Q: What does DFT-HSE06 give for Mo on Si's site in 4H-SiC in P63mc (4H polytype, charge -1, spin 3/2, on the quasi-cubic site of Si, about Cs symmetry, nucleus: Si with 4 C at 1.83 to 1.89 Å, 3.12 Å from the atom with the most spin, mean of 2 alike) (remark: the isotropic part lacks core polarization)?
A: The eigenvalue of A(²⁹Si) closest to zero is -11.2 MHz, the median-magnitude eigenvalue of A(²⁹Si) is -11.8 MHz and the largest-magnitude principal component of A(²⁹Si) is -14.1 MHz.